{"formula": "amorphous SiO₂ surface with an OH density of 4.1 nm⁻²", "case": "tricarbonyl(cycloheptatriene)molybdenum adsorbed on a full inhibitor layer of bis(dimethylamino)dimethylsilane (bound by SiMe2(NMe2)2 + H* → SiC4H12N* + C2H7N; 2.1 per nm²), less one molecule per cell,, supercell area 1.45 nm², p_gas = 10 Pa", "xc": "transition-state theory on rev-vdW-DF2//r2SCAN+rVV10", "remark": "not checked against measurements; one patch of a glass that a learned potential made; the reference layer relaxed to a lower form; the slab has a lower form; with estimated vibrations", "base-10 logarithm of the equilibrium fractional coverage of the intact adsorbate at 250 °C, without reactions": -7.9}